Compound & Symmetry & System & Method & Result \\
\hline
YAgTe2O8 & I-4 & V substituting for Te (site 1 of 2), 1 in 8 & r2SCAN & calculated max. energy gap near E$_{F}$ 1.248 eV; calculated highest occupied to lowest unoccupied eigenvalue gap 0.000 eV \\
In3GaTe4 & R-3m & (11-20) surface, 6.4 Å film & HSE06 & work function 4.25 eV \\